First-principles data

Within HSE06, an Al-for-Ge substitution complexed with an Al-for-Ge substitution (AlGe–AlGe) in α-quartz germanium(IV) oxide (charge -1, spin 1/2, about C1 symmetry, nucleus: Ge with 4 O at 1.70 to 1.75 Å, 4.35 Å from the atom with the most spin) is found to have a nuclear quadrupole coupling constant CQ of ⁷³Ge of 28.3 MHz, a ηQ of 0.13 and a Voronoi spin population of the atom of 0.000 electrons.